Simulation summary

| crystal | case | method | remark | result |
|---|---|---|---|---|
| cassiterite (stannic oxide) | tin-site rhodium (RhSn) | r2SCAN with HSE06 band edges | - | zero-phonon energy for electron capture at a centre of charge +1 1.43 eV; Franck–Condon shift for electron capture at charge +1 0.55 eV; average phonon energy for electron capture in charge state +1 76 meV; S (Huang–Rhys, lower bound) for e⁻ capture at q = +1 7.2; classical barrier for electron capture by multiphonon emission at a center of charge +1 0.36 eV; emission FWHM at room temperature for electron capture in charge state +1 0.50 eV |
| quartz-type germanium oxide | titanium interstitial (Tiᵢ) | r2SCAN with HSE06 band edges | a lower state may be missing; an unsure finite-size correction | zero-phonon energy for electron capture at a centre of charge +4 3.79 eV; Franck–Condon shift for electron capture at charge +4 0.85 eV; average phonon energy for electron capture in charge state +4 69 meV; S (Huang–Rhys, lower bound) for e⁻ capture at q = +4 12.3; classical barrier for electron capture by multiphonon emission at a center of charge +4 2.52 eV; emission FWHM at room temperature for electron capture in charge state +4 0.61 eV |